formula  system  functional  remark  result
cation-codoped polar orthorhombic ZrO2 containing La (6.25% of cation sites) and W (3.12% of cation sites)  fully relaxed, single Zr29La2WO64 SQS  DFT (r2SCAN)  not checked against measurements  lattice parameter a 5.343 Å; b-axis lattice parameter 5.116 Å; unit-cell edge c 5.138 Å
gas-phase reaction SiH3(hmds) → SiH3 + hmds  hmds: bis(trimethylsilyl)amido  ωB97M-V//PBE0-D3(BJ)  not checked against measurements  bond dissociation enthalpy, ΔH_298 454.3 kJ/mol; Gibbs free energy of reaction at 298 K and 1 bar 398 kJ/mol; Gibbs free energy of reaction at 500 K and 1 bar 360 kJ/mol; Gibbs free energy of reaction at 700 K and 1 bar 322 kJ/mol
t-HfO2 (space group P42/nmc) with 12.5% V on the cation sublattice and 3.12% compensating cation vacancies per cation site  fully relaxed, single Hf27V4O64 SQS  DFT (LDA)  the same calculation in r2SCAN+rVV10 missed its lab check; the tetragonal cell is distorted, and is tetragonal only on average  ΔE relative to the polar Pca2_1 phase -14.5 meV per formula unit
amorphous MoO3 with 4.1 OH/nm² (model of the native oxide on Mo)  reaction O-H* + MoO2Br2 → O-MoO2Br* + HBr, 10 Pa gas pressure, 1.46 nm² cell  transition-state theory on optB88-vdW//r2SCAN+rVV10  r2SCAN+rVV10 missed its lab check on sticking probabilities; an upper limit; from a constrained structure, not a true saddle; one patch of a glass that a learned potential made; with estimated vibrations  log10 of the net rate per site in s⁻¹ at 150 °C, ignoring competing reactions -1.6; log10 of the net rate per site in s⁻¹ at 250 °C, ignoring competing reactions -1.5; log10 of the net rate per site in s⁻¹ at 350 °C, ignoring competing reactions -1.4; log10 of the net rate per site in s⁻¹ at 450 °C, ignoring competing reactions -1.3
wurtzite AlN doped with Sc (50% of all cation sites), with the dopants restricted to alternating c-planes  stress-free Al24Sc24N48 supercell, coherent polarization reversal via the layered hexagonal structure  DFT (r2SCAN)  not checked against measurements  transition-state energy for polarization switching, relative to the initial polar state 83.5 meV per formula unit; end-point energy difference of the switching path (final minus initial) at fixed dopant arrangement 0.0 meV per formula unit
the reactant complex of the gas-phase ligand exchange ZnCl2 + Al(C2H5)3 → Zn(C2H5)Cl + Al(C2H5)2Cl  singlet  PW6B95-D3(BJ)//ωB97X-D3(BJ)  not checked against measurements  enthalpy relative to the separated reactants at 298 K -67.9 kJ/mol
the gas-phase ion-pair formation e⁻ + OsO3F2 → OsO2F2⁺ + O⁻ + e⁻  -  PBE0-D3(BJ)//ωB97X-D3(BJ)  not checked against measurements  E_th (thermochemical, 0 K) 12.43 eV
dissociative attachment process e + GaCl2(NH2) → Cl + GaCl(NH2)⁻ in the gas phase  -  CCSD(T)//ωB97X-D3(BJ)  not checked against measurements  E_th (thermochemical, 0 K) 2.05 eV